[r2SCAN] Nb3P [P42/n, no. 86]: Nb–P nearest-neighbor distance = 2.55 angstrom
[r2SCAN] SrIrP [P213, no. 198]: volume per atom = 21.2 Å^3/atom
[r2SCAN] B20 PdAl: mean onsite force constant of the palladium atoms = 140 N/m, mean onsite force constant of the aluminum atoms = 124 N/m
[r²SCAN+U] AlWO4 [Cmmm, no. 65]: computed lowest direct bandgap = 2.25 eV, computed band gap with SOC = 2.00 eV
[HSE06+SOC] Cu2AlBSe4 [I-4, no. 82], hole transport: absolute Seebeck coefficient S(T = 900 K) at doping level N = 1e+18 cm⁻³ = 711 uV/K, absolute Seebeck coefficient S(T = 900 K) at doping level N = 1e+19 cm⁻³ = 514 uV/K, absolute Seebeck coefficient S(T = 900 K) at doping level N = 1e+20 cm⁻³ = 323 uV/K, absolute Seebeck coefficient S(T = 900 K) at doping level N = 1e+21 cm⁻³ = 161 uV/K
[HSE06+SOC] Rb2Pt(CN)4 (rubidium tetracyanoplatinate) [Imma, no. 74], conduction electrons: maximum power factor per unit relaxation time (PF/τ) for Seebeck magnitudes ≥ 100 μV/K at 300 K = 6.8 ×10¹⁰ W/(m K² s)
[r²SCAN+rVV10] In7AlP8 [F-43m]: constant-volume specific heat capacity at 298 K = 0.330 kJ/(kg K)
[r2SCAN] Sr3Mg2Cu2P4 [P-3m1, no. 164]: constant-volume specific heat capacity at 298 K = 0.450 kJ/(kg K)
[r2SCAN] tetragonal silver(II) oxide: highest polar LO phonon frequency = 571 cm^-1
[r2SCAN] BaBi2O5 [Cmcm, no. 63] (remark: has imaginary modes; without LO-TO splitting): highest-frequency Γ mode without LO–TO splitting = 504 cm^-1
[r2SCAN] MgO [P63mc]: average frequency weighted by the Mg partial VDOS = 363 cm^-1, average frequency weighted by the O partial VDOS = 452 cm^-1
[r2SCAN] olivine-type Mg2SiS4 [Pnma]: mean onsite force constant of the magnesium atoms = 81 N/m, mean onsite force constant of the silicon atoms = 312 N/m, mean onsite force constant of the sulfur atoms = 151 N/m